DFT results

r²SCAN gives As2Ba3Cs4Sb2Sr [Fmm2, #42] a mean separation ⟨d⟩ between barium and its 4 closest neighbors of 3.378 angstrom.
r²SCAN gives BaSrSb2O4Cl2 [Amm2] a mean separation ⟨d⟩ between barium and its 4 closest neighbors of 2.708 angstrom.
r²SCAN predicts that BaCaCu4N2Si4 [Cmmm, #65] has a mean separation ⟨d⟩ between barium and its 4 closest neighbors of 2.805 angstrom.